CoAg(11-20) slab (space group P-6m2, No. 187), 6.8 Å film by DFT (PBE) => electron work function 4.31 eV
SnGe2C3(010) slab (space group Imm2, No. 44), 15.0 Å film, hydrogen-capped by r2SCAN meta-GGA => surface formation energy with respect to the bulk and H2 molecules -0.263 J m-2